{"compound": "diamond cubic Si", "space_group": "Fd-3m", "system": "C on Si's site next to interstitial C, charge -1, spin 1/2, about C2v symmetry, nucleus: Si with 4 Si at 2.35 to 2.36 Å, 9.24 Å from the atom with the most spin, mean of 4 alike", "method": "hybrid DFT (HSE06)", "remark": "rough, as it's sensitive to the k-mesh; the isotropic part lacks core polarization", "Fermi-contact hyperfine coupling a for silicon-29 [MHz]": -4.42, "anisotropic ²⁹Si hyperfine constant b (A∥ = a + 2b) [MHz]": -0.14}